CCSD(T)//ωB97X-D3(BJ) gives the gas-phase dissociation SbF2Br → SbF2 + Br (remark: not checked against measurements) a bond dissociation energy at 0 K of 3.01 eV. PBE0-D3(BJ)//ωB97X-D3(BJ) gives the gas-phase dissociation SiHMeCl2 → SiHCl2 + CH3 (remark: not checked against measurements) a bond dissociation energy at 0 K of 3.81 eV. PBE0-D3(BJ)//ωB97X-D3(BJ) predicts that the gas-phase dissociation Ti(CF3)(OMe)3 → Ti(CF3)(OMe)2 + OCH3 (remark: not checked against measurements) has a bond dissociation energy at 0 K of 4.02 eV. PBE0-D3(BJ)//ωB97X-D3(BJ) predicts that gas-phase AsHCl2 fragmenting into AsHCl and atomic chlorine (remark: not checked against measurements) has a bond dissociation energy at 0 K of 3.17 eV. PBE0-D3(BJ)//ωB97X-D3(BJ) predicts that the gas-phase dissociation SeCl(OiPr) → Se(OiPr) + Cl (remark: not checked against measurements) has a bond dissociation energy at 0 K of 2.67 eV. ωB97M-V//ωB97X-D3(BJ) predicts that the gas-phase dissociation Ta(NEt)Cl3 → Ta(NEt)Cl2 + Cl (remark: not checked against measurements) has a bond dissociation energy at 0 K of 4.87 eV. ωB97M-V//ωB97X-D3(BJ) gives the gas-phase dissociation ZrF(NMe2) → Zr(NMe2) + F (remark: not checked against measurements; a ground state's spin is unsure) a bond dissociation energy at 0 K of 6.60 eV. ωB97M-V//ωB97X-D3(BJ) gives the gas-phase dissociation (SiCl3)2O → SiCl3OSiCl2 + Cl (parent molecule: hexachlorodisiloxane) (remark: not checked against measurements) a bond dissociation energy at 0 K of 4.89 eV. B2GP-PLYP-D3(BJ)//ωB97X-D3(BJ) gives gas-phase CH3F fragmenting into CH3 and atomic fluorine (remark: not checked against measurements) a bond dissociation energy at 0 K of 4.62 eV. ωB97M-V//ωB97X-D3(BJ) predicts that the gas-phase dissociation Et2O → CH3CH2OCH2CH2 + H (parent molecule: diethyl ether) (remark: not checked against measurements) has a bond dissociation energy at 0 K of 4.32 eV. B2GP-PLYP-D3(BJ)//ωB97X-D3(BJ) gives gas-phase CH2FBr fragmenting into CHFBr and atomic hydrogen (remark: not checked against measurements) a bond dissociation energy at 0 K of 4.13 eV. ωB97M-V//ωB97X-D3(BJ) predicts that the gas-phase dissociation AlMe(SMe) → Al(SMe) + CH3 (remark: not checked against measurements) has a bond dissociation energy at 0 K of 1.60 eV.